CrSr3N4 in Pmn2_1; r²SCAN; b-axis hole effective mass 1.9 m₀; hole effective mass along [100] 2.8 m₀; effective mass of holes in the c direction 4.0 m₀
Ag2MnB2O6 in R-3; r2SCAN+U; hole effective mass in the ab plane 3.6 m₀; effective mass of holes in the c direction 6.9 m₀
FeMgO3 in R-3; r2SCAN+U; hole effective mass in the ab plane 8.1 m₀
Mo4URb6O18 in C2/c; r²SCAN; effective mass of holes in the c direction 9.3 m₀; b-axis hole effective mass 10 m₀; hole effective mass along a* 15 m₀
RhLi3H6 in Pnma; r²SCAN; b-axis hole effective mass 0.54 m₀; hole effective mass along [100] 1.6 m₀; effective mass of holes in the c direction 5.7 m₀
Li7H5O in Cmcm; r²SCAN; hole effective mass along [100] 0.61 m₀
C6H18Cl4CoN2 in P-1; r2SCAN+rVV10; hole effective mass at 4 degrees from the crystallographic a direction 27 m₀
Lu2CsF8 in Cmmm; r²SCAN; effective mass of holes in the c direction 4.4 m₀; hole effective mass along [100] 10 m₀
AlNaH3 in Imm2; r²SCAN; hole effective mass along [100] 0.39 m₀; effective mass of holes in the c direction 2.1 m₀
AmKGeS4 in P2_1; r2SCAN+rVV10; b-axis hole effective mass 1.8 m₀; hole effective mass along [100] 18 m₀
SmK3As2S8 in C2/c; r2SCAN+rVV10; hole eff. mass (9° from bc-plane normal) 0.97 m₀; b-axis hole effective mass 1.0 m₀; hole effective mass mh* at 9° from [001] 4.8 m₀
CrAgNa2Br6 in R3; r2SCAN+U+rVV10; hole effective mass in the ab plane 2.2 m₀; effective mass of holes in the c direction 1.7 m₀
Pu2NaK3O6 in C2/c; r²SCAN; hole effective mass along [100] 2.0 m₀; b-axis hole effective mass 5.3 m₀
Bi3O2S3 in I4/mmm; r2SCAN+rVV10; hole effective mass in the ab plane 0.72 m₀
MoNpBi2O8 in Cmmm; r²SCAN; effective mass of holes in the c direction 2.0 m₀; b-axis hole effective mass 2.2 m₀; hole effective mass along [100] 3.6 m₀
OsAlLi4O6 in C2; r²SCAN; b-axis hole effective mass 3.2 m₀; hole effective mass mh* at 19° from [001] 6.0 m₀; hole eff. mass (19° from bc-plane normal) 8.9 m₀